Computed values

| formula | space group | case | method | remark | result |
|---|---|---|---|---|---|
| InAs (F-43m) with Zn replacing 3.7% of the In atoms (6.6×10²⁰ cm⁻³) | - | neutral dopants in a periodic supercell, lattice constants fixed at the undoped r2SCAN+rVV10 values, without SOC | r²SCAN | not checked against measurements | depth of the Fermi level below the VBM 0.198 eV; E$_{CBM}$ − E$_F$ 0.338 eV |
| Sr-Sn co-doped wurtzite GaN with 25% Sr and 25% Sn on the cation sites | - | zero stress, one Ga$_{24}$Sr$_{12}$Sn$_{12}$N$_{48}$ special quasirandom structure (SQS) | GGA-PBEsol | not checked against measurements | a-axis length 3.467 Å; c-axis lattice parameter 5.510 Å |
| gas-phase CHF$_2$CF$_2$CH$_2$F fragmenting into CHF$_2$CF$_2$CHF and atomic hydrogen | - | parent molecule: 1,1,2,2,3-pentafluoropropane | CCSD(T)//ωB97X-D3(BJ) | not checked against measurements | bond dissociation energy D_0 4.33 eV |
| V$_3$B$_4$ | Immm, no. 71 | crystal structure from r²SCAN, cell edges a, b, c in order of increasing length | LAK | - | ballistic conductance per unit area across the (111) plane 0.800 ×10¹⁵ S/m² |
| isolated neutral H–In diatomic system | - | zero of energy at infinitely separated atoms, lowest electronic state obtained | scalar-relativistic PBE0 | not checked against measurements | interaction energy at a separation of 1.2 Å 1.829 eV; interaction energy at a separation of 1.3 Å 0.044 eV; interaction energy at a separation of 1.4 Å -1.116 eV |
| clean m-HfO$_2$(-111) | - | surface Hf atom (bonded to 6 O, and to N of the adsorbate; 0.8 Å below the adsorbate-free surface's top heavy atom) beside intact adsorbed SiMe3(NMe2), adsorbed at a surface density of 0.76 × 10¹⁴ per cm² | PBEsol ΔSCF on r2SCAN+rVV10 geometries | its lab check passed, but had no case like this; its calibration, in a metal, may not carry over; less sure for a transition metal in a compound | Hf 4f7/2 core-level binding energy (CLBE, from the surface's pre-adsorption vacuum level, aligned to one measured peak) 21.13 eV |
| gas-phase reaction WOCl4 + H2O → WOCl3(OH) + HCl | - | - | transition-state theory on ωB97M(2)//PBE0-D3(BJ) | not checked against measurements; the barrier from the reactants' complex may be much higher | decadic logarithm of the rate per molecule (s⁻¹) at T = 200 °C with 100 Pa of the co-reactant 0.7; decadic logarithm of the rate per molecule (s⁻¹) at T = 300 °C with 100 Pa of the co-reactant 1.0; decadic logarithm of the rate per molecule (s⁻¹) at T = 400 °C with 100 Pa of the co-reactant 1.3 |
| amorphous indium-gallium oxide (2:1 In:Ga) | - | O atom (bonded to 3 In and 1 Ga; 2.47 Å from the defect) at an O vacancy holding one H (charge -1; as H on metal; the missing O was bonded to 2 In and 1 Ga; nearest metals In at 1.4 Å, In at 1.9 Å, Ga at 2.2 Å, In at 3.4 Å and In at 3.4 Å) | r²SCAN | not checked against measurements; a learned potential made the glass; metals trap two of the electrons, and in HSE06 such forms are almost never as stable as charge +1; without the cell's charged background, about 0.2 eV higher per unit of positive charge; with the core hole its sign may differ | initial-state O 1s core-level binding energy shift relative to the O average in the defect-free film 0.29 eV; change in the atom's initial-state O 1s binding energy on introducing the defect 0.19 eV |
| H atom transfer from adsorbed CH$_3$CH(CH$_3$)O to the Si-terminated C54-TiSi$_2$(111) surface, leaving CH$_3$C(CH$_3$)O* | - | - | rev-vdW-DF2 | - | length of the breaking C-H bond in the transition state 2.01 Å; imaginary frequency of the transition state (magnitude, rigid slab) 235 cm^-1; net Bader charge of the adsorbate at the transition state -0.82 e; ZPE(TS) − ZPE(reactant state) -0.21 eV |
| polar orthorhombic (Pca21) ZrO$_2$ with Gd on 6.25% of the cation sites and compensating vacancies on 1.56% of the O sites | - | (111) film with ε$_{xx}$ = ε$_{yy}$ = -1% in the film plane, one Zr$_{30}$Gd$_2$O$_{63}$ SQS supercell, homogeneous reversal via space group Pbcm, O atoms traversing the cation planes | r²SCAN | the same calculation in r2SCAN+rVV10 missed its lab check; real films switch at far lower fields | intrinsic coercive field for forward switching, from the steepest slope of the energy path 16.0 MV/cm; theoretical intrinsic coercivity from the steepest slope of the polarization-reversal path, backward 14.2 MV/cm |
| bare Ru(0001) surface | - | Si atom (in SiH; bonded to H, and to 3 Ru of the surface) of the adsorbed product of the step SiH3* → SiH2* + H* (earlier: SiH4 dissociates at its bond to H), adsorbed at a surface density of 0.99 × 10¹⁴ per cm² | r2SCAN+rVV10 | the product may have lower forms | d_Si-H 1.49 Å; shortest Si–Ru_surf bond distance 2.34 Å; d$_{max}$(Si–Ru) to the surface 2.35 Å; vertical distance above the highest heavy atom of the adsorbate-free surface 1.8 Å |
| H-terminated Si(100)-(2×1) (one H per dimer atom) vs. a-SiO$_2$ (4.1 OH/nm²) | - | initial uptake of tricarbonyl(trimethylenemethane)ruthenium with no inhibitor, under 10 Pa of precursor | transition-state theory on rev-vdW-DF2//r2SCAN+rVV10 (no better than guessing on published processes) | this method missed its lab check on sticking probabilities; first steps on ideal surfaces, not a film's selectivity; one patch of a glass that a learned potential made; the reference surface relaxed to a lower form; the slab has a lower form; this approach missed its lab check on selectivity; uptake on H-terminated Si is rough | log10(uptake rate on H-terminated Si / uptake rate on SiO$_2$) at 150 °C -8.9 |
| O vacancy in a stack of amorphous HfO2 and amorphous SiO2 between TiN(001) electrodes with 1.7 more O per nm² | - | 6.5 Å from the electrode's outer plane at interface 2 (with the amorphous SiO2), in the amorphous SiO2, at a site bonded to 2 Si, 8.6×10¹³ per cm² | HSE | one site in one model | charge state adopted at the electrode's Fermi energy 0.00 e; number of electrons transferred from the defect to the electrode (Bader) -0.01; nearest Si-Si distance spanning the vacancy 2.42 Å |
| otherwise hydrogen-terminated Si(110) surface | - | band of the umbrella of GeH3 bonded to Ge (one mode per cell) at the reacting site before the step GeH3* → GeH* + H2(g) (at two bonded surface atoms (Ge-GeH3 and Ge-H)), cell covering 1.3 square nanometres | GGA-PBEsol | not checked against measurements | IR intensity per cell from the dynamic dipole normal to the surface 76 km/mol |
| organosilica glass (SiCOH) with Si:CH3 = 3:2 (model composition Si$_{27}$C$_{18}$O$_{45}$H$_{54}$) | - | one CO molecule, most stable site in a single supercell, center 2.99 Å from the nearest unperturbed host atom, shortest guest–host distance d(C–H) = 2.83 Å, static | r2SCAN+rVV10 | the glass is a bond-switching model | guest harm. vib. freq. (highest, glass fixed) 2180 cm^-1; harmonic vibrational frequency of the guest's 2nd highest mode with the glass atoms frozen 130 cm^-1; ω$_{harm}$ of the guest (3rd highest mode, fixed host) 100 cm^-1; ω$_{harm}$ of the guest (4th highest mode, fixed host) 80 cm^-1; ω$_{harm}$ of the guest (5th highest mode, fixed host) 70 cm^-1; ω$_{harm}$ of the guest (6th highest mode, fixed host) 40 cm^-1 |
| isolated neutral Be–P diatomic system | - | lowest state found, a positive value means P is the positive end of the dipole | scalar-relativistic r2SCAN | - | μ at 0.07 Å separation 3.69 D; μ at 0.1 Å separation 4.85 D; μ at 0.125 Å separation 4.98 D; μ at 0.15 Å separation 4.30 D; μ at 0.2 Å separation -1.52 D; μ at 0.25 Å separation -0.45 D |
| cubic AlAs | - | substitutional germanium impurity at the arsenic site | DD-RSH-CAM | - | nearest-neighbour Ge–Al distance, charge state +1 2.48 Å; off-center displacement of Ge (charge state +1) 0.08 Å; nearest-neighbour Ge–Al distance, charge state 0 2.44 Å; off-center displacement of Ge (charge state 0) 0.08 Å |
| gas-phase dissociative ionization e⁻ + SnMe(OH)3 → Sn(OH)3 + CH3⁺ + 2 e⁻ | - | - | CCSD(T)//ωB97X-D3(BJ) | not checked against measurements | 0 K thermochemical threshold energy 12.80 eV |
| SH on Se's site in free-standing monolayer InSe | - | - | HSE | depends on the cell's size; a lower bound, as the guest's own compounds aren't counted; not checked against measurements | formation energy when neutral (In-rich, with S from α-S and H from H2 gas) 0.21 eV; formation energy when neutral (Se-rich, with S from α-S and H from H2 gas) 1.50 eV |
| amorphous indium gallium zinc oxide with an atomic ratio of In:Ga:Zn = 1:2:1 | - | In atom (bonded to 6 O at 2.14 to 2.41 Å), pristine, quenched model 2 | HSE06 on r2SCAN geometries | such values missed their lab check, which had only other elements; a learned potential made the glass | indium-115 quadrupolar coupling C_Q 222 MHz |
| isolated system of two neutral sulfur atoms | - | lowest-energy state found, zero impact parameter, as a function of c.m. collision energy | scalar-relativistic CCSD(T) | not checked against measurements | minimum internuclear distance at a collision energy of 1 eV 1.490 Å; minimum internuclear distance at a collision energy of 3 eV 1.442 Å; minimum internuclear distance at a collision energy of 10 eV 1.330 Å; minimum internuclear distance at a collision energy of 30 eV 1.165 Å; minimum internuclear distance at a collision energy of 100 eV 0.919 Å; minimum internuclear distance at a collision energy of 300 eV 0.651 Å |
| elementary step RuO(OH)* + * → RuO$_2$* + H* on RuAl(100) with Al termination | - | - | harmonic transition-state theory on RPBE//rev-vdW-DF2 | - | log10 of the forward rate coefficient in s⁻¹ at 200 °C 2.5; log10 of the forward rate coefficient in s⁻¹ at 300 °C 4.3; log10 of the forward rate coefficient in s⁻¹ at 400 °C 5.6; lg(k$_{rev}$/s⁻¹) at 300 °C, site-normalised, unit coverages 3.6 |
| polar orthorhombic ZrO$_2$ (space group Pca2_1) with 12.5% of the cations replaced by Sc and 12.5% by Ta | - | zero pressure, single Zr$_{24}$Sc$_4$Ta$_4$O$_{64}$ SQS realization, lowest switching path found with all atoms free to move independently, 32 f.u. | r²SCAN | not checked against measurements; the saddle is unconfirmed | switching barrier E$_b$ 41.5 meV per formula unit |
| bare Ir(111) surface | - | Co atom (in C5H5Co; bonded to 5 C, and to 3 Ir of the surface) of reacted CoCp(CO)2 (split into C5H5Co (on Ir) and 2 × CO (on Ir)), adsorbed at a surface density of 0.98 × 10¹⁴ per cm² | RPBE ΔSCF on r2SCAN+rVV10 geometries | not checked against measurements; other products may be lower; less sure for a transition metal in a compound | core-level Co 2p3/2 binding-energy shift (relative to Co bonded to 7 C in gaseous CoCp(CO)2, after adding the adsorbate-free surface's work function) -2.54 eV |
| vacant N site near the boundary between Al$_2$O$_3$ and Al$_{0.25}$Ga$_{0.75}$N(0001) | - | 6.1 Å into Al$_{0.25}$Ga$_{0.75}$N from interface 2, N-face Al$_{0.25}$Ga$_{0.75}$N (000-1) / Al$_2$O$_3$, mixed 1 Al, 3 Ga coordination | HSE | one site in one model | total spin magnetic moment (q = +3) 0.00 μB; shortest Ga-Ga distance across the vacancy in charge state +3 3.88 Å |
| amorphous Si$_3$N$_4$ with 4.3×10¹⁴ cm⁻² NH$_2$ and 4.3×10¹⁴ cm⁻² NH | - | reaction N-H* + SiMe2(C2H4CF3)(NMe2) → N-SiMe2(C2H4CF3)* + HNMe2 (SiMe2(C2H4CF3)(NMe2) = (dimethylamino)dimethyl(3,3,3-trifluoropropyl)silane), cell footprint 1.16 nm² | ωB97M-V//r2SCAN+rVV10 | not checked against measurements; its edge-sharing tetrahedra may be unusually reactive; one patch of a glass that a learned potential made; the slab has a lower form | reaction energy with the products still adsorbed, referenced to the separated reactants -1.10 eV; reaction energy between isolated reactants and isolated products -0.64 eV; energy required to desorb the gaseous product 0.46 eV |
| CH$_3$OH* → CH$_2$OH* + H* on Rh(111) precovered with 6.0 CO/nm² | - | 1.01 nm² of surface per periodic cell | harmonic transition-state theory on rev-vdW-DF2 | this method missed its lab check on clean surfaces' barriers; any barrier to entering the layer is left out | log10 of the reactive sticking coefficient at 300 °C, neglecting site blocking by the layer -0.5 |
| A-La$_2$O$_3$ | - | substitutional aluminum impurity at the lanthanum site, spin state with total moment 1 μB for defect charge +1 and 0 μB for defect charge 0 | HSE06 + one-dimensional multiphonon theory | the host also self-traps holes; from an extrapolated curve; such values missed their lab check badly, and real capture can be far faster | σ$_p$ (direct multiphonon, 300 K, q = 0) 2.9e-15 cm²; σ$_p$ (direct multiphonon, 150 K, q = 0) 3.6e-15 cm²; σ$_p$ (direct multiphonon, 450 K, q = 0) 2.5e-15 cm²; nonradiative hole capture coefficient at room temperature, direct multiphonon emission, for a centre initially in charge state 0 2.3e-08 cm³/s; activation energy of the hole capture cross section near 300 K for charge state 0 -0.01 eV |
| V_O with 2 added F near the a-Al$_2$O$_3$/a-InGaZnO$_4$ interface | - | at a depth of 1.4 Å in amorphous Al$_2$O$_3$ from interface 2 | HISS | one site in one model; not checked against measurements | binding energy of 2 F relative to free atoms (positive = bound), in charge state 0 before and after 11.79 eV |
| excess oxygen atom in a-Ta$_{75}$Si$_{25}$ | - | in one cell, at the most stable site, with nearby atoms Ta 2.13, Ta 2.17, Ta 2.19, Ta 2.21, Ta 2.22, Ta 2.47 Å away, without zero-point energy | PBEsol on rescaled r2SCAN geometries | not checked against measurements; a learned potential made the glass | lowest site solution energy per atom referenced to gaseous O$_2$ in its triplet state -4.08 eV |
| CH$_3$ on bare alpha-Al$_2$O$_3$(0001) | - | coverage 0.73 × 10¹⁴ cm⁻², molecular state | HSE06-D3//r2SCAN+rVV10 | not checked against measurements | adsorbate binding energy E$_b$ (more negative = stronger binding) -0.65 eV |
| Pd5AgP | P4/mmm | r2SCAN structure | r²SCAN | - | ρλ along the a axis at constant λ 13.1 ×10⁻¹⁶ Ω m²; ρλ along the c axis at constant λ 12.9 ×10⁻¹⁶ Ω m²; ratio λ/⟨σ⟩ of mean free path to direction-averaged conductivity (constant λ) 13.0 ×10⁻¹⁶ Ω m² |